{"formula": "Ru(EtCp)2 adsorbed on Ru(0001) precovered with 7.5 O per nm²", "case": "1.59 nm² of surface per periodic cell", "xc": "optB88-vdW//rev-vdW-DF2", "remark": "the same calculation in rev-vdW-DF2 missed its lab check on clean surfaces", "adsorption energy (negative if bound) [eV]": -1.41, "change in adsorption energy from the clean surface (positive if weaker) [eV]": 0.04}
{"formula": "α-quartz SiO2(0001) (9.7 geminal silanols per nm²) with adsorbed WCl5", "case": "molecularly adsorbed at 0.70 per nm²", "xc": "RPBE-D3//r²SCAN+rVV10", "remark": "the same calculation in r2SCAN+rVV10 missed its lab check", "adsorption energy (negative if bound) [eV]": -0.76}